RPBE ΔSCF on r2SCAN+rVV10 geometries run on clean Cu(111), surface Cu atom (bonded to 9 Cu, and to C of the adsorbate; 0.1 Å above the adsorbate-free surface's top heavy atom; one of 3 alike) beside intact adsorbed CF, adsorbate coverage of 1.14 per nm² (remark: its lab check passed, but had no case like this) finished: Cu 2p3/2 core-level binding energy (CLBE, Fermi-level reference, aligned to one measured peak) = 933.00 eV, XPS chemical shift of Cu 2p3/2 from the substrate component = 0.19 eV